DFT results

rev-vdW-DF2 gives MoO2Br adsorbed on Mo/N-terminated β-Mo2N(001) (remark: this method missed its lab check on binding energies) a harmonic free energy of adsorption at 10 Pa (200 °C) of -3.94 eV, a harmonic free energy of adsorption at 10 Pa (300 °C) of -3.63 eV and a harmonic free energy of adsorption at 10 Pa (400 °C) of -3.33 eV. r2SCAN gives nitrogen incorporated in place of oxygen in an amorphous oxide of In, Ga and Zn in the atomic ratio 2:2:1 (at an O site originally bonded to Ga at 1.84 Å, Zn at 2.02 Å, In at 2.09 Å) (remark: a learned potential made the glass; not checked against measurements, and a related check on crystals missed; one site in one model) a transition level above valence band (+1/-1) of 0.88 eV. ωB97X-D3(BJ) predicts that gaseous Ti(NMe2)2(OH)2⁺ (doublet, cation of: bis(dimethylamido)dihydroxotitanium) has a O-Ti-O angle of 125 degrees. rev-vdW-DF2 gives CO adsorbed on the W(110) surface (remark: this method missed its lab check) an adsorption energy (negative if bound) of -2.05 eV and a formation energy (against CH4(g), H2O(g) and H2(g)) of 0.70 eV. harmonic transition-state theory on optB88-vdW//rev-vdW-DF2 predicts that cyclo[CCCHCHCH]* → cyclo[CCCCHCH]* + H* on Al/Ir-terminated IrAl(110) (remark: the same calculation in rev-vdW-DF2 missed its lab check on barriers) has a log10 of the forward rate constant in s⁻¹ (200 °C) of -5.4, a log10 of the forward rate constant in s⁻¹ (300 °C) of -2.3, a log10 of the forward rate constant in s⁻¹ (400 °C) of -0.1 and a log10 of the backward rate constant in s⁻¹ (300 °C, per site at unit coverages) of 8.5. ωB97X-D3(BJ) predicts that gaseous HfMeCl2⁺ (singlet, cation of: dichloro(methyl)hafnium) has a zero-point energy of 1.004 eV, a lowest harmonic wavenumber of 96 cm-1 and a highest harmonic wavenumber of 3115 cm-1. r2SCAN on HSE06 geometries gives B on Si's site next to P on Si's site in β-Si3N4 in P63/m (charge +1, spin 1/2, about C1 symmetry, nucleus: N with 1 B at 1.71 Å and 2 Si at 1.82 Å, with the most spin) a quadrupole coupling eQVzz/h of ¹⁴N of 2.61 MHz and a net spin on the atom (in its Voronoi cell) of 0.663 electrons. r2SCAN+rVV10//rev-vdW-DF2 predicts that the reaction iPr-amd* → CH3CH(CH3)NC(CH3)NC(CH3)CH3* + H* on Co/Si-terminated CoSi(100) (iPr-amd: N,N'-diisopropylacetamidinate) (remark: the same calculation in rev-vdW-DF2 missed its lab check; the slab's lower magnetic state isn't used) has an activation barrier from the adsorbed reactant of 0.89 eV. r2SCAN+rVV10 gives gadolinium-doped wurtzite Al0.67Sc0.33N (4.17% of cation sites) (stress-free, one quasi-random Al30Sc16Gd2N48 cell) a longitudinal sound speed along c at open circuit of 8.30 km/s. optB88-vdW//rev-vdW-DF2 predicts that the reaction Zn(C2H5)(acac)* → Zn(acac)* + C2H5* on Ni(111) (acac: acetylacetonate) (remark: this method puts whole depositions too far uphill) has a reaction energy (each species adsorbed separately) of -0.16 eV. r2SCAN ΔSCF on r2SCAN+rVV10 geometries predicts that a C atom (in C6H6, which has no bond to the surface; bonded to H and 2 C; one of 6 alike) of reacted Mo(C6H6)2 (split into C6H6Mo (on Mo and O) and C6H6 (with no bond to the surface)) on Mo(110)-(2×1)-O (θ = 1/2, 3-fold hollow sites) (coverage 0.89 per nm²) (remark: not checked against measurements; other products may be lower) has an initial-state part of the C 1s shift (relative to C bonded to H, 2 C and Mo in gaseous Mo(C6H6)2, after adding the adsorbate-free surface's work function) of 0.95 eV. r2SCAN predicts that Sb diffusion along the Σ5 (310)[001] symmetric tilt grain boundary in fcc Cu (remark: this method missed its lab check) has a migration barrier of the pair of substitutional Sb and a vacancy on Cu sites (along [001]) of 1.15 eV, a migration barrier of the Sb interstitial or interstitialcy (along [001]) of 1.07 eV and a migration barrier of the Sb interstitial or interstitialcy (along [1-30]) of 1.17 eV. harmonic transition-state theory on optB88-vdW//rev-vdW-DF2 gives the reaction CCHCHCO* → CHCHC* + CO* on Ru(10-11) (remark: the same calculation in rev-vdW-DF2 missed its lab check on barriers) a log10 of the forward rate constant in s⁻¹ (200 °C) of 5.6, a log10 of the forward rate constant in s⁻¹ (300 °C) of 7.1, a log10 of the forward rate constant in s⁻¹ (400 °C) of 8.2 and a log10 of the backward rate constant in s⁻¹ (300 °C, per site at unit coverages) of 1.8. r2SCAN + T-matrix and Boltzmann transport predicts that As-site Cl in InAs (indium arsenide) (charge +2, no free-carrier scattering, 1e20 defects/cm³) (remark: this method missed its lab check on dopants that give free carriers; the defect's scattering is probably a little low; the host's gap nearly or wholly closes in this functional) has a lattice thermal conductivity at 300 K (with only the defect's force-constant change) of 10.7 W/(m K). transition-state theory on rev-vdW-DF2//r2SCAN+rVV10 predicts that the reaction OH* + FC6H4NH2 → C6H5FN* + H2O on a-HfO2 with a surface OH coverage of 6.7 per nm² (1.19 nm² cell, gas at 10 Pa) (remark: this method missed its lab check on sticking probabilities; a lower path may exist; one patch of a glass that a learned potential made) has a Arrhenius activation energy of the reaction from the adsorbed state (250 °C) of 0.88 eV, a log10 of the rate constant of the reaction from the adsorbed state in s⁻¹ (250 °C) of 4.6 and a log10 of the reaction probability per collision (250 °C) of -7.3. rev-vdW-DF2//r2SCAN+rVV10 gives the reaction O-SiMe2(NMe2)* + O3 → O-SiMe(NMe2)(CH2-OOOH)* (oxidant's insertion; following O-H* + SiMe2(NMe2)2 → O-SiMe2(NMe2)* + HNMe2; the grafted Si is bonded to one O of the surface) on hydroxylated α-cristobalite SiO2(101) with 4.9 single silanols per nm² (1.63 nm² cell) (remark: not checked against measurements; an electron probably moves on adsorption; one determinant describes ozone poorly; the surface has already gained unpaired spins) an activation barrier (from the adsorbed state) of 1.05 eV. RPBE on rescaled rev-vdW-DF2 geometries predicts that O substituting for one Ir atom 4.6 Å beneath the stepped Ir(211) surface (O relaxes off the site) (remark: the same calculation in rev-vdW-DF2 missed its lab check on pure metals) has a substitution energy (O taken from gaseous H2O minus H2, Ir returned to solid Ir) of 4.40 eV. RPBE//rev-vdW-DF2 predicts that Pt2Al3 in P-3m1 (remark: not checked against measurements) has a harmonic free energy of formation at 200 °C of -0.961 eV/atom, a harmonic free energy of formation at 300 °C of -0.958 eV/atom and a harmonic free energy of formation at 400 °C of -0.954 eV/atom. r2SCAN gives K at an interstitial site in zinc-blende SiGe in No. 216 (an ordered alloy, in the lowest form on its migration path) (remark: a rival form or path lies close; not checked against measurements) an isotropic principal value of the elastic dipole (positive if it expands the crystal) (charge +1, Fermi level at the valence band top) of 15.7 eV. rev-vdW-DF2//r2SCAN+rVV10 predicts that Hf(NMe2)4 adsorbed on 4H-SiC(0001), with one H on each top Si atom (coverage 1.02 per nm², intact) (remark: not checked against measurements) has an adsorption energy (negative if bound) of -0.56 eV. PBEsol + Boltzmann transport with a constant mean free path predicts that Li2AgIn in No. 216 (r2SCAN structure) (remark: the same calculation in r2SCAN missed its lab check) has an apparent carrier density from the size of the mean Hall coefficient at 295 K of 9.48 ×10²² cm⁻³ and a Hall mobility at 295 K per nm of mean free path of 0.672 cm²/(V s). r2SCAN predicts that an O vacancy with added NH near the interface of amorphous SiO2 on amorphous InGaZnO4 (model 2) (5.7 Å into the amorphous SiO2 from interface 2) (remark: one site in one model; shallow levels aren't counted) has a stable charge across the gap of amorphous InGaZnO4 of 0.00 e. harmonic transition-state theory on optB88-vdW//rev-vdW-DF2 gives the reaction SiH2CH2CHCH2* → CH2CHCH2* + SiH2* on Ni/Si-terminated NiSi(111) (remark: the same calculation in rev-vdW-DF2 missed its lab check on barriers) a log10 of the forward rate constant in s⁻¹ (200 °C) of 1.4, a log10 of the forward rate constant in s⁻¹ (300 °C) of 3.3, a log10 of the forward rate constant in s⁻¹ (400 °C) of 4.6 and a log10 of the backward rate constant in s⁻¹ (300 °C, per site at unit coverages) of -1.0. RPBE//rev-vdW-DF2 gives atomic Co adlayer on Si-terminated CoSi2(111) (1.12 nm² cell) (remark: not checked against measurements; the surface itself rearranges) a mean formation energy per adsorbate (23.3 per nm², against Co(s)) of 0.21 eV.